Computed values

(010)-oriented CaSn surface [Cmcm], 5.6-Å-thick slab by PET-OMat-S (machine-learned potential) → surface energy per unit area 0.4 J/m2
WMoTeSe3, sheet by PBEsol → alloy formation energy referenced to the corresponding WMoTe4 and WMoSe4 sheets 8.497 meV/atom
(110)-oriented TiTaRe2 surface [Fm-3m], 8.9-Å-thick slab by LDA → theoretical band-gap energy 0.0 eV
In2AlSbAs2 [P3m1], (11-20) surface, 8.7 Å film by PBE+D3(BJ) (remark: doubtful: it includes the strain energy of another functional's geometry) → surface energy per unit area 0.6 J/m2
(100)-oriented Ni3Sn surface [Pmmn], 8.4-Å-thick slab by PBEsol → E_vac − E_F 4.9 eV
(001)-oriented body-centered cubic Nb surface, 21.5-Å-thick slab by EAM (force field) → surface energy per unit area 2.4 J/m2; vs measured: Nb (Im-3m): mean surface energy 2.1 J/m² (high temperature, printed temperature unit doubtful)
IrAgSi2 [Pmn2_1] by r²SCAN → DOS within ~0.2 eV of E_F 0.327 states/eV per atom
BN [P-6m2], free-standing 2D crystal, layer count 1 by LDA → E_vac − E_CBM 1.5 eV; vs measured: BN (cubic, F-43m): electron affinity -0.3 eV